First-principles data

Mn2GaBi (P4/nmm); DFT-r2SCAN; E_f: 0.0 eV per atom